r²SCAN ΔSCF on r²SCAN+rVV10 geometries run on clean β-Ga₂O₃(010) surface, surface Ga atom (bonded to 3 O, and to O of the adsorbate; 0.1 Å below the adsorbate-free surface's top heavy atom) beside the adsorbed product of the step MoO2Cl2 → MoO2Cl* + Cl*, coverage = 0.73/nm2 (remark: its lab check passed, but had no case like this; the surface is metastable, as it has a lower form; the product may have lower forms) finished: Ga 2p3/2 binding energy shift relative to the substrate peak = -0.15 eV, initial-state Ga 2p3/2 chemical shift referenced to the substrate signal = -0.11 eV, final-state contribution to the Ga 2p3/2 core-level shift relative to the substrate peak = -0.04 eV
PBEsol ΔSCF on r²SCAN+rVV10 geometries run on amorphous InGaZnO₄ surface at a coverage of 6.9 OH per nm², surface Ga atom (bonded to 4 O, and to O of the adsorbate; 2.4 Å below the adsorbate-free surface's top heavy atom) beside intact adsorbed acetic acid, coverage = 0.86/nm2 (remark: its lab check passed, but had no case like this; one small patch, and a learned potential made the glass; the surface is metastable, as it has a lower form) finished: Ga 2p3/2 binding energy shift relative to the substrate peak = 0.60 eV
PBEsol ΔSCF on r²SCAN+rVV10 geometries run on pristine GaN (10-10) facet, surface Ga atom (bonded to 3 N, and to S of the adsorbate; 0.1 Å above the adsorbate-free surface's top heavy atom) beside reacted EtSH (split into C2H5S (on Ga) and H (on N)), coverage = 1.01/nm2 (remark: its lab check passed, but had no case like this; other products may be lower) finished: Ga 2p3/2 binding energy shift relative to the substrate peak = 0.25 eV
RPBE ΔSCF on r²SCAN+rVV10 geometries run on pristine Ir(111), Ga atom (bonded to 3 C) of intact adsorbed GaMe3, coverage = 0.98/nm2 (remark: not checked against measurements; at best metastable, as a reacted form is lower; a charge-transfer final state, so the main line may lie higher) finished: core-level Ga 2p3/2 binding-energy shift (relative to Ga bonded to 3 C in gaseous GaMe3, after adding the adsorbate-free surface's work function) = -0.60 eV
PBEsol ΔSCF on r²SCAN+rVV10 geometries run on AlN(0001) with 75% NH₂ and 25% NH₃ on the top-layer Al sites, Ga atom (bonded to 3 C, and to N of the surface) of intact adsorbed GaMe3, coverage = 1.00/nm2 (remark: not checked against measurements; the slab has an unscreened polarization field) finished: ΔE_B(Ga 2p3/2) with Ga bonded to 3 C in gas-phase GaMe3 as zero = -2.75 eV
PBEsol ΔSCF on r²SCAN+rVV10 geometries run on amorphous HfO₂ surface at a coverage of 6.7 OH per nm², Ga atom (bonded to 3 C, and to O of the surface) of intact adsorbed GaEt3, coverage = 0.84/nm2 (remark: not checked against measurements; one small patch, and a learned potential made the glass) finished: core-level Ga 2p3/2 binding-energy shift (relative to Ga bonded to 3 C in gaseous GaEt3) = -2.49 eV
HSE06 ΔSCF on r²SCAN+rVV10 geometries run on amorphous Al₂O₃ surface at a coverage of 7.2 OH per nm², Ga atom (bonded to 3 C, and to O of the surface) of intact adsorbed GaEt3, coverage = 0.90/nm2 (remark: not checked against measurements; one small patch, and a learned potential made the glass; the surface is metastable, as it has a lower form) finished: core-level Ga 2p3/2 binding-energy shift (relative to Ga bonded to 3 C in gaseous GaEt3) = -1.77 eV
PBEsol ΔSCF on r²SCAN+rVV10 geometries run on pristine Mo(110), Ga atom (in C2H6Ga; bonded to 2 C, and to 4 Mo of the surface) of the adsorbed product of the step GaMe3 → GaMe2* + Me*, coverage = 0.89/nm2 (remark: not checked against measurements; the product may have lower forms) finished: core-level Ga 2p3/2 binding-energy shift (relative to Ga bonded to 3 C in gaseous GaMe3, after adding the adsorbate-free surface's work function) = -2.29 eV
r²SCAN ΔSCF on r²SCAN+rVV10 geometries run on bare NiAl(110), Ga atom (bonded to 3 C, and to Ni and 2 Al of the surface) of intact adsorbed GaEt3, coverage 1.08 per nm² (remark: not checked against measurements; at best metastable, as a reacted form is lower) finished: core-level Ga 2p3/2 binding-energy shift (relative to Ga bonded to 3 C in gaseous GaEt3, after adding the adsorbate-free surface's work function) = -1.97 eV, initial-state part of the Ga 2p3/2 shift (relative to Ga bonded to 3 C in gaseous GaEt3, after adding the adsorbate-free surface's work function) = 0.71 eV, final-state (screening) part of the Ga 2p3/2 shift (relative to Ga bonded to 3 C in gaseous GaEt3, after adding the adsorbate-free surface's work function) = -2.68 eV
HSE06 ΔSCF on r²SCAN+rVV10 geometries run on GaAs(100)-(2×2), ending in As dimers with one H each, surface Ga atom (bonded to 4 As; 1.6 Å below the surface's top heavy atom; one of 8 alike) (remark: its lab check passed, but had no case like this) finished: Ga 2p3/2 binding energy shift relative to the substrate peak = 0.09 eV
r²SCAN ΔSCF on r²SCAN+rVV10 geometries run on pristine Ru(0001), Ga atom (in CH3Ga; bonded to C, and to 3 Ru of the surface) of reacted GaMe3 (split into CH3Ga (on Ru) and 2 × CH3 (on Ru)), coverage = 0.99/nm2 (remark: not checked against measurements; other products may be lower) finished: core-level Ga 2p3/2 binding-energy shift (relative to Ga bonded to 3 C in gaseous GaMe3, after adding the adsorbate-free surface's work function) = -2.07 eV, initial-state part of the Ga 2p3/2 shift (relative to Ga bonded to 3 C in gaseous GaMe3, after adding the adsorbate-free surface's work function) = 1.33 eV, final-state (screening) part of the Ga 2p3/2 shift (relative to Ga bonded to 3 C in gaseous GaMe3, after adding the adsorbate-free surface's work function) = -3.40 eV
r²SCAN ΔSCF on r²SCAN+rVV10 geometries run on gaseous gallium trifluoride (GaF3), Ga atom (bonded to 3 F), isolated gas-phase molecule (remark: its lab check passed, but lacked some of these elements) finished: ΔE_B(Ga 2p3/2) with Ga bonded to 3 C in gas-phase GaMe3 as zero = 3.95 eV, initial-state part of the Ga 2p3/2 shift (relative to Ga bonded to 3 C in gaseous GaMe3) = 2.13 eV, final-state (screening) part of the Ga 2p3/2 shift (relative to Ga bonded to 3 C in gaseous GaMe3) = 1.82 eV